We ran r2SCAN meta-GGA on K on Zr's site in Zr [P63/mmc] and found that its K magnetic moment is 0 μB, its defect relaxation volume is 9.0 Å3 and its shortest potassium-zirconium distance is 3.28 Å.